Computed values

Within PET-OMat-S (machine-learned potential), PdCo3 in R-3m, rhombohedral is found to have a formation enthalpy of 0.08 eV atom⁻¹.
BaSrZr2O6 in Fm-3m, cubic was studied in GGA-PBEsol, where its formation enthalpy equals -3.36 eV atom⁻¹.
Within SevenNet-0 (machine-learned potential), CdCaAsCl in P-6m2, hexagonal (remark: doubtful: it includes the strain energy of another functional's geometry) is found to have a formation enthalpy of -1.13 eV atom⁻¹.
CdGa2Se4 in P1, triclinic was studied in GGA-PBEsol, where its formation enthalpy equals -0.56 eV atom⁻¹.
Within GGA-PBE, NbSi2 in P6/mmm, hexagonal is found to have a formation enthalpy of -0.10 eV atom⁻¹. In the lab, NbSi2 (P6222) shows a formation enthalpy of -138 kJ/mol (298 K).
Within GGA-PBEsol, Sb2CuSn in Fm-3m, cubic is found to have a formation enthalpy of 0.32 eV atom⁻¹.
TiNbNi4Al2 in R-3m was studied in GGA-PBEsol (remark: doubtful: it includes the strain energy of another functional's geometry), where its formation enthalpy equals -0.53 eV atom⁻¹.
TlAlPAs in P3m1, trigonal was studied in DFT-LDA, where its formation enthalpy equals -0.13 eV atom⁻¹.
Ta2NbAl9 in Fmmm, orthorhombic was studied in LAK (remark: doubtful: it includes the strain energy of another functional's geometry), where its formation enthalpy equals -0.42 eV atom⁻¹.
Within GGA-PBE, AgBeAs in P63/mmc, hexagonal is found to have a formation enthalpy of 0.09 eV atom⁻¹.
Within PET-OMat-S (machine-learned potential), CuAu-type GaInP2 is found to have a formation enthalpy of -0.30 eV atom⁻¹.
Within PET-MAD-S 1.6 (machine-learned potential), In2TeS in P21/m, monoclinic is found to have a formation enthalpy of -0.48 eV atom⁻¹.
Li7ZrO6 in R3 was studied in r2SCAN meta-GGA (remark: doubtful: it includes the strain energy of another functional's geometry), where its formation enthalpy equals -2.30 eV atom⁻¹.
CdMnTe2 in Pmmm was studied in GGA-PBE (remark: doubtful: it includes the strain energy of another functional's geometry), where its formation enthalpy equals -0.13 eV atom⁻¹.
Within GGA-PBE, SnZr2N4 in Imma, orthorhombic is found to have a formation enthalpy of -0.86 eV atom⁻¹.
Cu2ScGaO4 in P-3m1, trigonal was studied in DFT-LDA, where its formation enthalpy equals -2.06 eV atom⁻¹.